r2SCAN run on Zr₆CO (space group R32) finished: spectral reflectance R(λ) at 450 nm = 48 %, spectral reflectance R(λ) at 550 nm = 51 %, spectral reflectance R(λ) at 633 nm = 53 %, spectral reflectance R(λ) at 650 nm = 53 %
r2SCAN run on ψ-In₂Au₃ finished: spectral reflectance R(λ) at 450 nm = 74 %, spectral reflectance R(λ) at 550 nm = 70 %, spectral reflectance R(λ) at 633 nm = 73 %, spectral reflectance R(λ) at 650 nm = 74 %
r2SCAN run on Sn₃In₄MgBa₂ (space group P-4m2) finished: spectral reflectance R(λ) at 450 nm = 61 %, spectral reflectance R(λ) at 550 nm = 58 %, spectral reflectance R(λ) at 633 nm = 60 %, spectral reflectance R(λ) at 650 nm = 60 %
r2SCAN run on Ag₂Ni₇La₃ (space group R-3m) finished: spectral reflectance R(λ) at 450 nm = 53 %, spectral reflectance R(λ) at 550 nm = 55 %, spectral reflectance R(λ) at 633 nm = 58 %, spectral reflectance R(λ) at 650 nm = 59 %
r2SCAN run on ZnRu₂La₂ (space group C2/c) finished: spectral reflectance R(λ) at 450 nm = 54 %, spectral reflectance R(λ) at 550 nm = 54 %, spectral reflectance R(λ) at 633 nm = 53 %, spectral reflectance R(λ) at 650 nm = 53 %
r2SCAN run on Fe₂TaTi (space group Fm-3m) finished: spectral reflectance R(λ) at 450 nm = 53 %, spectral reflectance R(λ) at 550 nm = 52 %, spectral reflectance R(λ) at 633 nm = 56 %, spectral reflectance R(λ) at 650 nm = 56 %
r2SCAN run on TiZrN (space group C2/m) finished: spectral reflectance R(λ) at 450 nm = 44 %, spectral reflectance R(λ) at 550 nm = 48 %, spectral reflectance R(λ) at 633 nm = 49 %, spectral reflectance R(λ) at 650 nm = 49 %
r2SCAN run on Al₂AgZr (space group P4/mmm) finished: spectral reflectance R(λ) at 450 nm = 49 %, spectral reflectance R(λ) at 550 nm = 44 %, spectral reflectance R(λ) at 633 nm = 43 %, spectral reflectance R(λ) at 650 nm = 44 %
r2SCAN+rVV10 run on PtNi₂Te₆ (space group C2/m) finished: spectral reflectance R(λ) at 450 nm = 60 %, spectral reflectance R(λ) at 550 nm = 66 %, spectral reflectance R(λ) at 633 nm = 67 %, spectral reflectance R(λ) at 650 nm = 66 %
r2SCAN run on Ca2CuAg (space group Amm2) finished: spectral reflectance R(λ) at 450 nm = 61 %, spectral reflectance R(λ) at 550 nm = 71 %, spectral reflectance R(λ) at 633 nm = 68 %, spectral reflectance R(λ) at 650 nm = 66 %
r2SCAN run on Rh₃MgSc₂ (space group P4/mmm) finished: spectral reflectance R(λ) at 450 nm = 36 %, spectral reflectance R(λ) at 550 nm = 50 %, spectral reflectance R(λ) at 633 nm = 59 %, spectral reflectance R(λ) at 650 nm = 60 %
r2SCAN run on Ag₅AtF₄ (space group C2/m) finished: spectral reflectance R(λ) at 450 nm = 24 %, spectral reflectance R(λ) at 550 nm = 21 %, spectral reflectance R(λ) at 633 nm = 21 %, spectral reflectance R(λ) at 650 nm = 21 %
r2SCAN run on YPtZn2Al (space group Imm2) finished: spectral reflectance R(λ) at 450 nm = 49 %, spectral reflectance R(λ) at 550 nm = 54 %, spectral reflectance R(λ) at 633 nm = 72 %, spectral reflectance R(λ) at 650 nm = 73 %
r2SCAN run on AlGa₂Y (space group Cmcm) finished: spectral reflectance R(λ) at 450 nm = 60 %, spectral reflectance R(λ) at 550 nm = 60 %, spectral reflectance R(λ) at 633 nm = 62 %, spectral reflectance R(λ) at 650 nm = 62 %
r2SCAN run on Rh2NiGa (space group Fm-3m) finished: spectral reflectance R(λ) at 450 nm = 61 %, spectral reflectance R(λ) at 550 nm = 63 %, spectral reflectance R(λ) at 633 nm = 65 %, spectral reflectance R(λ) at 650 nm = 64 %
r2SCAN run on Ni2ZrAl (space group Fm-3m) finished: spectral reflectance R(λ) at 450 nm = 45 %, spectral reflectance R(λ) at 550 nm = 46 %, spectral reflectance R(λ) at 633 nm = 41 %, spectral reflectance R(λ) at 650 nm = 38 %